{"formula": "ordered Ge1.5Si1.5N4", "sg": "Pm", "case": "-1.5% biaxial strain parallel to (100)", "xc": "mBJ", "remark": "doubtful", "hole mass (harmonic mean over directions) [m_e]": 5.774}
{"formula": "YAgSTe", "sg": "Pmm2", "xc": "AM05", "remark": "doubtful: the gap is so narrow that the bands may be inverted", "hole mass (harmonic mean over directions) [m_e]": 0.679}